First-principles data

a free-standing (110) film of 8 cation layers cut from polar orthorhombic (Pca21) HfO2, polar axis c, with 1 × (O added as a peroxide) on each face per 36 Å² cell by r2SCAN+rVV10 (remark: not checked against measurements) -> spacing between cation layers 1 and 2 (counted from the face with the higher vacuum level) 1.560 Å, spacing between cation layers 2 and 3 (counted from the face with the higher vacuum level) 2.044 Å, spacing between cation layers 3 and 4 (counted from the face with the higher vacuum level) 1.597 Å, spacing between cation layers 4 and 5 (counted from the face with the higher vacuum level) 2.043 Å, spacing between cation layers 5 and 6 (counted from the face with the higher vacuum level) 1.550 Å, spacing between cation layers 6 and 7 (counted from the face with the higher vacuum level) 2.144 Å